[revPBE] ordered Ge0.125Si0.875 (space group #215), B substitutional on Ge (B_Ge), 1 of 8 replaced: calculated widest band gap in the vicinity of the Fermi level = 0.479 eV, calculated HOMO-LUMO energy gap ΔE_HL = 0.000 eV
[DFT-PBEsol] AlTaO4 (space group #12), neutral Al monovacancy (V_Al), 36 atoms/cell: calculated widest band gap in the vicinity of the Fermi level = 3.679 eV, calculated HOMO-LUMO energy gap ΔE_HL = 0.000 eV